Simulation summary

At the PBEsol ΔSCF on r2SCAN+rVV10 geometries level, a surface Mo atom (bonded to 10 Mo, and to S of the adsorbate; level with the adsorbate-free surface's top heavy atom; one of 3 alike) beside reacted SOCl2 (split into S (on Mo), O (on Mo) and 2 × Cl (on Mo)) on bare Mo(110) (coverage 0.89 per nm²) (remark: other products may be lower) shows a Mo 3d5/2 binding energy (referenced to the Fermi level, calibrated to one measured line) of 227.77 eV and a Mo 3d5/2 relative binding energy (substrate line set to zero) of -0.13 eV.

According to LAK on r2SCAN geometries, an O atom (bonded to 3 In and 1 Zn; 3.18 Å from the defect) at an O vacancy (charge 0; the missing O was bonded to 3 In; nearest metals In at 1.8 Å, In at 1.9 Å, In at 2.3 Å, Ga at 3.2 Å and Zn at 3.6 Å) in amorphous InGaZnO4 with a low mass density of 4.75 g cm⁻³ (remark: such values missed their lab check; a learned potential made the glass) has a ¹⁷O quadrupole coupling constant (C_Q) of 3.20 MHz.

According to PBEsol, polar o-Hf0.5Zr0.5O2 with 6.25% of the cations replaced by Ge (0% biaxially strained (111) film, disorder represented by a single Hf15Zr15Ge2O64 SQS, concerted polarization flip, polar and spacer layers exchanging roles) (remark: the same calculation in r2SCAN+rVV10 missed its lab check; another path to the same state is lower; real films switch at far lower fields) has an intrinsic switching field from the maximum slope of the energy path, forward of 9.7 MV/cm and an intrinsic Ec from the steepest slope of the path (backward) of 10.1 MV/cm.

At the ωB97M-V/SMD//B3LYP-D4 with 12 explicit outer waters level, ligand exchange in water (C2H7NO + [In(C2H7NO)(H2O)4]³⁺ ⇌ [In(C2H7NO)2(H2O)2]³⁺ + 2 H2O) (ligand, in any protonation state: ethanolamine) (remark: this method missed its lab check; the method's mean absolute error on like measurements is 1.8 log units; a structure keeps a stray imaginary mode) shows a log10 of the association constant at 25 °C of 3.4 and a standard molar Gibbs energy of reaction at 25 °C of -19.4 kJ mol⁻¹.

At the PBEsol level, TiO2 in the rutile structure with Ti partially replaced by Zn and Sb (1 and 2, respectively, in 8 formula units) (stress-free Imm2 phase, lowest-energy configuration sampled, parent rutile axes ordered a ≤ b) (remark: the same calculation in r2SCAN+rVV10 missed its lab check; the cell is polar, so this may be a frozen ferroelectric's response; its symmetry isn't settled; one mode may be slightly unstable; undoped rutile TiO2 comes out much too soft) shows a soft phonon frequency for polarization along a of -12 cm^-1, a soft-mode frequency ωs in the b direction of -12 cm^-1, a soft-mode frequency along the c axis of 230 cm^-1, a soft-mode share of the a-axis lattice permittivity of 0.97, a Δε_soft/ε_ion along b of 0.97 and a fraction of the c-axis ionic permittivity due to the soft mode of 0.24.

At the r2SCAN-D4//ωB97X-D3(BJ) level, the electron-impact fragmentation of TeBr4 gas into the cation TeBr3⁺ and the atomic anion Br⁻ (remark: not checked against measurements) shows a thermochemical threshold at 0 K of 6.22 eV.

According to HSE06 (partly with r2SCAN force constants) + T-matrix and Boltzmann transport, C on Al's site in wurtzite AlN (P63mc) (charge +1, no free-carrier scattering, 1e20 defects/cm³) (remark: the same calculation in r2SCAN missed its lab check on dopants that give free carriers; the defect's scattering is probably a little low) has a mean phonon relaxation rate due to defect scattering at 2 THz of 0.082 ns⁻¹, a mean phonon relaxation rate due to defect scattering at 3 THz of 0.53 ns⁻¹, a mean phonon relaxation rate due to defect scattering at 4 THz of 2.2 ns⁻¹, a mean phonon relaxation rate due to defect scattering at 6 THz of 16 ns⁻¹, a mean phonon relaxation rate due to defect scattering at 8 THz of 72 ns⁻¹ and a mean phonon relaxation rate due to defect scattering at 12 THz of 130 ns⁻¹.

According to r2SCAN+rVV10, OH adsorbed on θ-TaN(0001) terminated by a complete layer of NH at the sites of the next N (molecular adsorption, coverage 1.12 nm⁻²) (remark: an idealized termination; at best metastable, as a reacted form is lower in r2SCAN+rVV10; a bond of the surface opens) has a shortest bond from adsorbate O to surface Ta of 1.96 angstrom and a largest change in O-H bond length on adsorption of -0.011 angstrom.